DFT results

Formula & System & Functional & Remark & Result \\
\hline
amorphous InGaZnO4 & O atom (of a hydroxyl; neighbours In at 2.12 Å (which has 6 O), In at 2.13 Å (6 O); H at 0.963 Å; 0.96 Å from the defect) at interstitial H (charge +1; as a hydroxyl; nearest metals In at 2.6 Å, In at 2.7 Å, Ga at 3.0 Å, Ga at 3.0 Å and Zn at 3.4 Å) & HSE06 ΔSCF on r²SCAN geometries & a learned potential made the glass; without the cell's charged background, about 0.2 eV higher per unit of positive charge & core-level O 1s binding-energy shift (relative to its element's mean in the defect-free film) 0.74 eV \\
amorphous mixed oxide of indium, gallium and zinc in the atomic proportions 3:2:1 & O atom (neighbours Ga at 1.83 Å (which has 4 O), Ga at 1.88 Å (4 O), Ga at 1.92 Å (5 O); 2.4 Å from the defect) at an O vacancy (charge 0; the missing O was bonded to 2 In and 2 Ga; nearest metals In at 1.9 Å, Ga at 2.2 Å, In at 2.3 Å, Ga at 2.4 Å and In at 2.9 Å) & r²SCAN ΔSCF & not checked against measurements; a learned potential made the glass & core-level O 1s binding-energy shift (relative to its element's mean in the defect-free film) 0.82 eV \\
HfO2 (orthorhombic, (100) orientation) on Al2O3 (amorphous) & O atom (bonded to 2 Al at 1.87 to 1.92 Å and 2 Hf at 2.17 to 2.21 Å; 0.4 Å into the orthorhombic HfO2 from the interface) in a stack & PBEsol ΔSCF on HSE06 geometries & atoms' shifts narrowly missed their lab check; one small model of the interface & core-level O 1s binding-energy shift (relative to the mean line inside the orthorhombic HfO2) 0.58 eV; initial-state part of the O 1s shift (relative to the mean line inside the orthorhombic HfO2) 0.10 eV; final-state (screening) part of the O 1s shift (relative to the mean line inside the orthorhombic HfO2) 0.48 eV \\
SiO2 on Si(111) & O atom (bonded to 2 Si at 1.63 to 1.67 Å with an angle of 138°; 3.7 Å from the defect's centre; 0.8 Å into the amorphous SiO2 from the interface) at a Si dangling bond (backed by three Si, a centre of the Pb family) (charge -1; 0.4 Å into the Si from the interface) in a stack & PBEsol ΔSCF on HSE06 geometries & atoms' shifts narrowly missed their lab check; one small model of the interface & core-level O 1s binding-energy shift (relative to the mean line inside the amorphous SiO2 without the defect) -1.45 eV; initial-state part of the O 1s shift (relative to the mean line inside the amorphous SiO2 without the defect) -0.28 eV; final-state (screening) part of the O 1s shift (relative to the mean line inside the amorphous SiO2 without the defect) -1.17 eV \\
α-cristobalite SiO2(101) with 4.9 Q³ silanols/nm² & O atom (in C4H9AlO; bonded to C and Al; accepting an H bond from O) of the adsorbed product of the step O-AlMe(OiPr)* + H → O-Al(OiPr)(CH2)* + H2 (earlier: AlMe2(OiPr) monomer binds at O-H and loses Me as CH4), coverage 0.61 × 10¹⁴ cm⁻² & HSE06 ΔSCF on r²SCAN+rVV10 geometries & not checked against measurements; the product may have lower forms & core-level O 1s binding-energy shift (relative to O bonded to C and Al in gaseous AlMe2(OiPr)) 0.01 eV \\
Ru(0001) surface with a monolayer of hydrogen adsorbed at fcc hollow sites & O atom (in OH; bonded to H, and to 3 Ru of the surface) of reacted atomic O (turned into OH (with H from the slab, on Ru)), coverage 0.99 × 10¹⁴ cm⁻² & RPBE ΔSCF on r²SCAN+rVV10 geometries & not checked against measurements; other products may be lower & core-level O 1s binding-energy shift (relative to O bonded to 2 H in gaseous H2O, after adding the adsorbate-free surface's work function) -3.65 eV \\
amorphous mixed oxide of indium, gallium and zinc in the atomic proportions 3:1:2 & O atom (of a hydroxyl; neighbours In at 2.11 Å (which has 5 O), In at 2.14 Å (6 O); H at 0.988 Å; 0.99 Å from the defect) at interstitial H (charge +1; as a hydroxyl; nearest metals In at 2.4 Å, In at 2.6 Å, In at 2.8 Å, In at 2.9 Å and In at 3.4 Å) & HSE06 ΔSCF on r²SCAN geometries & a learned potential made the glass; without the cell's charged background, about 0.2 eV higher per unit of positive charge & core-level O 1s binding-energy shift (relative to its element's mean in the defect-free film) 1.08 eV \\
amorphous GaZnO_x (Ga/Zn = 1/5) & O atom (of a hydroxyl; neighbours Ga at 1.92 Å (which has 4 O), Zn at 2.01 Å (4 O); H at 0.985 Å; 0.99 Å from the defect) at interstitial H (charge -1; as a hydroxyl; nearest metals Ga at 2.4 Å, Zn at 2.5 Å, Zn at 2.5 Å, Zn at 2.6 Å and Zn at 3.0 Å) & r²SCAN ΔSCF & a learned potential made the glass; it may ionize in a larger cell; metals trap two of the electrons, and in HSE06 such forms are almost never as stable as charge +1; includes a lasting rearrangement of the glass; without the cell's charged background, about 0.2 eV higher per unit of positive charge & core-level O 1s binding-energy shift (relative to its element's mean in the defect-free film) 0.81 eV \\
Mo(110) with half a monolayer of O adsorbed at three-fold hollows in a (2×1) pattern & O atom (in CO; bonded to C) of reacted tricarbonyl(1,3-cyclohexadiene)ruthenium (split into C8H8O2Ru (on Mo and O) and CO (on Mo)), coverage 0.89 × 10¹⁴ cm⁻² & PBEsol ΔSCF on r²SCAN+rVV10 geometries & not checked against measurements; other products may be lower & core-level O 1s binding-energy shift (relative to O bonded to C in gaseous Ru(chd)(CO)3, after adding the adsorbate-free surface's work function) -2.69 eV \\
amorphous mixed oxide of indium, gallium and zinc in the atomic proportions 1:1:2 & O atom (neighbours Ga at 1.95 Å (which has 4 O), Zn at 2.05 Å (4 O), Ga at 2.14 Å (3 O), Ga at 2.19 Å (5 O); 2.92 Å from the defect) at an O vacancy (charge 0; the missing O was bonded to 2 Ga and 1 Zn; nearest metals Ga at 1.5 Å, Ga at 1.8 Å, Ga at 3.2 Å, Zn at 3.3 Å and Zn at 3.4 Å) & r²SCAN ΔSCF & not checked against measurements; a learned potential made the glass; includes a lasting rearrangement of the glass & core-level O 1s binding-energy shift (relative to its element's mean in the defect-free film) 0.76 eV \\
amorphous InGaO_x (In/Ga = 3/1) & O atom (neighbours Ga at 1.88 Å (which has 4 O), Ga at 1.94 Å (5 O), In at 2.12 Å (5 O); 2.93 Å from the defect) at an O vacancy (charge 0; the missing O was bonded to 3 In and 1 Ga; nearest metals Ga at 1.6 Å, In at 1.9 Å, In at 2.4 Å, In at 2.5 Å and In at 3.7 Å) & LAK ΔSCF on r²SCAN geometries & not checked against measurements; a learned potential made the glass & core-level O 1s binding-energy shift (relative to its element's mean in the defect-free film) 0.20 eV \\
HfO2/SiO2 on Si(001) & O atom (bonded to 2 Si at 1.60 to 1.70 Å with an angle of 152°; 2.3 Å from the defect's centre; 1.0 Å into the amorphous SiO2 from the Si/SiO2 interface at the channel's upper face) at interstitial H (charge -1; 0.9 Å into the amorphous SiO2 from the Si/SiO2 interface at the channel's upper face) in a stack & r²SCAN ΔSCF on HSE06 geometries & atoms' shifts narrowly missed their lab check; one small model of the interface & core-level O 1s binding-energy shift (relative to the mean line inside the amorphous SiO2 on the channel's upper face without the defect) -1.70 eV \\
(0001) face of hexagonal-phase La2O3 after hydroxylation, with OH at an areal density of 10.0 nm⁻² & O atom (in CH3O3S; bonded to S, and to 2 La of the surface; accepting an H bond from O) of the adsorbed product of the step OH* + MeSO3H → O3SMe* + H2O, coverage 0.83 × 10¹⁴ cm⁻² & r²SCAN ΔSCF on r²SCAN+rVV10 geometries & not checked against measurements; one of several forms of this termination; the surface is metastable, as it has a lower form; the product may have lower forms; a little less sure, as it converged slowly & core-level O 1s binding-energy shift (relative to O bonded to S in gaseous MeSO3H) -2.26 eV; final-state (screening) part of the O 1s shift (relative to O bonded to S in gaseous MeSO3H) -1.69 eV \\
hafnon (HfO4Si) & substitutional Zn on the Hf site, charge -2, atom: O with 1 Si at 1.61 Å, 1 Zn at 2.11 Å and 1 Hf at 2.17 Å, 2.1 Å from the defect & PBEsol ΔSCF on r²SCAN geometries & such values missed their lab check & core-level O 1s binding-energy shift (relative to the perfect crystal) -1.15 eV \\
amorphous mixed oxide of indium, gallium and zinc in the atomic proportions 10:1:1 & O atom (neighbours In at 2.08 Å (which has 5 O), In at 2.14 Å (5 O), In at 2.20 Å (6 O); 2.54 Å from the defect) at interstitial H (charge -1; as H on metal; nearest metals In at 1.9 Å, In at 1.9 Å, In at 2.4 Å, Zn at 2.7 Å and In at 3.0 Å) & LAK ΔSCF on r²SCAN geometries & not checked against measurements; a learned potential made the glass; usually not the lowest form at this charge; without the cell's charged background, about 0.2 eV higher per unit of positive charge & core-level O 1s binding-energy shift (relative to its element's mean in the defect-free film) -0.69 eV \\
orthorhombic Hf0.5Zr0.5O2 between W(001) electrodes with 6.0 more O per nm² & O atom (bonded to 1 Hf at 2.09 Å and 2 W at 2.09 to 2.14 Å; 1.4 Å outside the electrode's outer plane that the polarization points away from) in a stack & r²SCAN ΔSCF & atoms' shifts narrowly missed their lab check; one small model of the interface; the stack has a lower, rebuilt form; the shift's zero is unsure by a few tenths of an eV & core-level O 1s binding-energy shift (relative to the mean line 3 to 5.5 Å from the metal in the orthorhombic Hf0.5Zr0.5O2) -0.41 eV \\